Simulation summary

At the RPBE level, a 4-atom Mn cluster on bare TaC(100) (lowest form found, unreacted with the surface) (remark: the same calculation in r2SCAN+rVV10 missed its lab check) shows an Eb/n relative to isolated adatoms (positive = attractive) of 0.78 eV, an E_detach (one atom to an isolated adatom) of 1.39 eV, a per-atom atomisation energy of the adsorbed cluster into gas-phase atoms, leaving the clean slab of 2.47 eV and an E_2 + E_2 − EN (adsorbed clusters, N the total number of atoms) of 1.25 eV.
According to r²SCAN+rVV10, a 5-atom Zn cluster on Si(100)-(2×1), with one H on each dimer atom (lowest form found, unreacted with the surface) (remark: this method missed its lab check) has an Eb/n relative to isolated adatoms (positive = attractive) of 0.25 eV, an E_detach (one atom to an isolated adatom) of 0.45 eV, an energy per atom relative to the bulk metal of 1.16 eV, a per-atom atomisation energy of the adsorbed cluster into gas-phase atoms, leaving the clean slab of 0.53 eV and an E_3 + E_2 − EN (adsorbed clusters, N the total number of atoms) of 0.45 eV.